Crystal & System & Theory & Remark & Initial-state In 1s binding-energy shift (relative to its element's mean in the defect-free film) [eV] & Initial-state In 1s binding-energy shift (relative to the same atom without the defect) [eV] \\
\hline
low-density a-InGaZnO$_4$ model with ρ = 5.24 g·cm⁻³ & In atom (bonded to 5 O; 3.73 Å from the defect) at an O vacancy holding one H (charge +1; as H on metal; the missing O was bonded to 2 Ga and 1 Zn; nearest metals Ga at 1.8 Å, Ga at 2.1 Å, Zn at 2.7 Å, In at 3.6 Å and In at 3.9 Å) & DFT-r2SCAN & not checked against measurements; a learned potential made the glass; without the cell's charged background, about 0.2 eV higher per unit of positive charge; with the core hole its sign may differ & 0.27 & -0.06 \\